{"compound": "MoO4Zr", "space_group": "Cmmm", "method": "MACE-MPA-0 (machine-learned potential)", "lowest ω_opt(Γ) (< 0 if imaginary) [1/cm]": -54.68}
{"compound": "B2CoNi", "space_group": "C2/m", "method": "DFT-PBEsol", "bulk modulus K [GPa]": 304}
{"compound": "Ga5IrZr3(10-10) slab", "space_group": "P-62m", "system": "23.0 Å slab", "method": "HISS", "calculated electronic band gap [eV]": 0.0}
{"compound": "wolframite-type NiMoO4", "space_group": "P2/c", "system": "Pd substituting for Mo, 1 in 4", "method": "PBEsol+DMFT", "maximum PM-phase persistent d-shell moment [μ_B]": 1.594, "max. d-shell μ_inst [μ_B]": 1.741}